DFT results

compound	space group	method	bulk modulus [GPa]
ScTaC2	R-3m	DFT-PBEsol	246
Cd₂HgS₂Se	P3m1, trigonal	DFT-PBE	50
CaAl2Ga2O7	P-1	DFT-PBE	108
FeCo₂Ni₃	P4mm, tetragonal	EAM (force field)	167
PtInSn	Pmmn, orthorhombic	MACE-MPA-0 (machine-learned potential)	84
Ba₄Zr₂TiNbO₁₂	I4/mmm, tetragonal	SevenNet-0 (machine-learned potential)	149
In2Ga3As5	Imm2	MACE-MPA-0 (machine-learned potential)	56
Fe₇CoNi₆	P4/mmm, tetragonal	PET-OMat-S (machine-learned potential)	164
ordered HfZn₀.₅Hg₀.₅O₃	R3, rhombohedral	MACE-MPA-0 (machine-learned potential)	89
SnGe₂N₄	P2₁/m, monoclinic	DFT-r2SCAN	171
LiGaGe	F4̄3m, cubic	DFT-r2SCAN	57
ordered AlP₀.₅As₀.₅	R3m, rhombohedral	DFT-PBE	75